First-principles data

An O atom (bonded to 1 In, 1 Ga and 1 Zn; 3.49 Å from the defect) at interstitial H (charge +1; as a hydroxyl; nearest metals Ga at 2.6 Å, In at 2.8 Å, Ga at 2.9 Å, Zn at 3.0 Å and Zn at 3.4 Å) in low-density a-InGaZnO₄ model with ρ = 4.75 g·cm⁻³ was studied in DFT-r2SCAN (remark: not checked against measurements; a learned potential made the glass; without the cell's charged background, about 0.2 eV higher per unit of positive charge; with the core hole its sign may differ), where its ΔEB(O 1s, initial state) with respect to the pristine-film O average equals 0.04 eV and its change in the atom's initial-state O 1s binding energy on introducing the defect equals 0.20 eV.